Calculations on SrSiN2 (P21/c) with PBEsol, at the excited state's structure yield a Ce³⁺ 5d level depth below the CBM of 1.11 eV.

With PBEsol, at the excited state's structure, we obtain for K1 S4 Si1 Y1 (P21) a Ce³⁺ 5d level depth below the CBM of 0.55 eV.